First-principles data

DFT (PBEsol) run on monoclinic MgTi5N6 in #12 finished: calculated band gap = 0.00 eV